According to GGA-PBEsol, AgSnN (space group #186) has an E_f of 0.29 eV/atom.

At the SevenNet-0 (machine-learned potential) level, La2YAl3O9 (space group #65) (+3.6% isotropic strain within the (001) plane) shows a strain energy of 27.99 meV per atom and an average of the two in-plane principal stresses (tension taken as positive) of 10.96 GPa.